r2SCAN+rVV10 gives MoO₂Cl₂/r-GeO₂(110) (clean) (coverage 0.93 per nm², intact) (remark: not checked against measurements; depends on the slab's thickness) an adsorbate binding energy Eb (more negative = stronger binding) of -1.66 eV.

DFT (PBEsol) predicts that the band of the antisymmetric Hf-Cl stretch of Cl bonded to Hf (2 modes per cell) at the reacting site after the step O-H* + HfCl4 → O-HfCl3* + HCl on β-phase Si₃N₄ (0001) surface with areal densities of 6.0 OH/nm² and 6.0 NH/nm² (1.5 nm² cell) (remark: not checked against measurements; the product may have lower forms; less sure, as it couples to atoms that were held) has a per-cell infrared absorption intensity for light polarized normal to the surface of 15 km/mol.

harmonic transition-state theory on RPBE//rev-vdW-DF2 gives the reaction HfCp(NH)Cl* → HfCpCl* + NH* on Hf/N-terminated HfN(100) a log10 of the rate constant of the forward reaction in s⁻¹ at 200 °C of -9.5, a log10 of the rate constant of the forward reaction in s⁻¹ at 300 °C of -5.5, a log10 of the rate constant of the forward reaction in s⁻¹ at 400 °C of -2.7 and a log10 of the reverse rate constant in s⁻¹ at 300 °C, per site at unit coverages of 6.2.

r2SCAN meta-GGA predicts that an O atom (bonded to 1 In and 2 Ga; to 1 In and 3 Ga without the defect; 2.59 Å from the defect) at an O vacancy (charge +2; the missing O was bonded to 1 In and 3 Ga; nearest metals In at 2.0 Å, Ga at 2.3 Å, Ga at 2.3 Å, Ga at 2.6 Å and Ga at 3.4 Å) in amorphous In-Ga-Zn oxide (In:Ga:Zn = 1:2:1) (remark: such values missed their lab check; a learned potential made the glass; includes a lasting rearrangement of the glass; the sign means little, as η is near 1) has an electric quadrupole coupling constant C_Q of the O-17 nucleus of 3.90 MHz and a ηQ of 1.

rev-vdW-DF2 gives a bilayer of GaSe-type GaInTe2 (Te-In-Ga-Te from the bottom) on GaSe-type GaInTe2 (Te-Ga-In-Te from the bottom) sliding from AbbA BaaB to AbbA CbbC stacking (sites lettered from the bottom, anions in capitals) (remark: not checked against measurements) an in-plane lattice parameter a constrained to the monolayer value of 4.205 angstrom.

PBE0-D3(BJ) on r2SCAN+rVV10 geometries predicts that the reaction In-O + HF → In-F + H-O of one molecule with one In-O bond in amorphous InGaZnO4 (at one 2.12 Å bond picked for a low transition state, with the attacked In bonded to 6 O, and the leaving O to 1 Zn and 2 In at angles of 116° and 138° to the bond) (remark: the same calculation in r2SCAN+rVV10 missed its lab check on reaction energies; a learned potential made the glass; other bonds change too; the search is unsure in glasses with a metal; the molecule falls apart with no barrier; the attacked bond doesn't fully break) has a net reaction energy E_rxn (reference: molecule in vacuum and empty glass matrix, negative values favorable) of -0.86 eV.

DFT (PBEsol) gives the band of the antisymmetric C-H stretch of CH3 bonded to Si (2 modes per cell) at the reacting site after the step SiHMe3 → SiMe3* + H* on clean Mo(110) (1.1 nm² cell) (remark: the product may have lower forms) a bond length averaged over the stretching bonds of 1.102 angstrom.

rev-vdW-DF2 gives SiH2OCH(CH3)2 adsorbed on Si/Ti-terminated Ti5Si3(0001) (remark: the program warned about an electronic state) a shortest O-Ti distance (adsorbate O, surface Ti) of 2.12 angstrom, a shortest Si-Ti distance (adsorbate Si, surface Ti) of 2.54 angstrom, a shortest H-Ti distance (adsorbate H, surface Ti) of 2.03 angstrom, an intra-adsorbate C–C bond length of 1.52 angstrom, a r(C–O) within the adsorbate of 1.47 angstrom and a r(O–Si) within the adsorbate of 1.73 angstrom.